Q: What does r2SCAN ΔSCF on r2SCAN+rVV10 geometries give for a surface Co atom (bonded to 9 Co, and to O and C of the adsorbate; 0.1 Å above the adsorbate-free surface's top heavy atom; one of 3 alike) beside intact adsorbed W(CO)6 on pristine Co(0001) (surface coverage 1.19 nm⁻²) (remark: its lab check passed, but had no case like this; its calibration, in a metal, may not carry over; at best metastable, as a reacted form is lower; about the mean of a spin-split line)?
A: The Co 2p3/2 binding energy (referenced to the Fermi level, calibrated to one measured line) is 778.29 eV.